ScSbSe in P4/nmm; r2SCAN meta-GGA; net magnetic moment: 0.0 μB per atom
La$_2$CrO$_6$ in C2/c; r2SCAN+U; net magnetic moment: 0.0 μB per atom
Hf3ReRh2 in P4/mmm; r2SCAN meta-GGA; net magnetic moment: 0.0 μB per atom
V$_3$C$_8$O$_6$ in P$\bar{3}$1m; DFT (PBEsol) (remark: the magnetic order is undecided); net magnetic moment: 0.2 μB per atom
Zr(TeO$_3$)$_2$ in P2$_1$/c; r2SCAN+rVV10; net magnetic moment: 0.0 μB per atom
CaNiF$_5$ in C2/c; r2SCAN+U; net magnetic moment: 0.0 μB per atom
MgZrOsSn in F$\bar{4}$3m; r2SCAN meta-GGA; net magnetic moment: 0.0 μB per atom
ordered CdSe$_{0.8}$S$_{0.2}$ in P3m1; r2SCAN+rVV10; net magnetic moment: 0.0 μB per atom
ordered In$_{0.25}$Ga$_{0.75}$Se in Pnma; r2SCAN+rVV10; net magnetic moment: 0.0 μB per atom
K$_2$TiOS$_2$ in P2$_1$/c; r2SCAN+rVV10; net magnetic moment: 0.0 μB per atom
Na$_3$W$_2$O$_7$ in Cmc2$_1$; r2SCAN+rVV10; net magnetic moment: 0.0 μB per atom
Mo3Tc4Ge in Im-3m; DFT (PBEsol); net magnetic moment: 0.0 μB per atom